Calculated properties

orthorhombic Ca2YZn4Si4 (Immm) by r²SCAN => ⟨ε2^inter⟩ (800–2500 nm) 14
monoclinic Hf2Co (C2/m) by r²SCAN => ⟨ε2^inter⟩ (800–2500 nm) 43